Simulation summary

TaRuSr2O6 (P4/mmm, tetragonal) by WC → magnetic moment 0.10 μB/atom
Ba2SnRuO6 (C2/m) by GGA-PBEsol → magnetic moment 0.18 μB/atom
AlFe2BiO6 (R3, rhombohedral) by revPBE → magnetic moment 0.00 μB/atom
TaEr (P-6m2, hexagonal) by GGA-PBEsol → magnetic moment 1.31 μB/atom
CsCl-type HgMn by AM05+SOC → magnetic moment 0.00 μB/atom
Cr7SbO12 (Cm, monoclinic) by r²SCAN → magnetic moment 1.05 μB/atom
Ba2Sc2MnO6 (I4/mmm) by GGA-PBE → magnetic moment 0.35 μB/atom
CuNi (P4/mmm, tetragonal), on the lattice of AuCu by PW91 (remark: doubtful: it relaxed to a cell whose proportions differ from the given one's by over 8%) → magnetic moment 0.19 μB/atom
Pb2MnSr (I4/mmm, tetragonal) by r²SCAN (remark: not the ground state) → magnetic moment 1.01 μB/atom
LaVF6 (Cmme) by r²SCAN → magnetic moment 0.25 μB/atom
PdCo (P6_3/mmc, hexagonal) by r²SCAN → magnetic moment 1.15 μB/atom; vs experimental value: PdCo (phase not stated): saturation moment per atom 1.16 μB
NiMg2Cs3F9 (P6_3/mmc, hexagonal) by r²SCAN → magnetic moment 0.13 μB/atom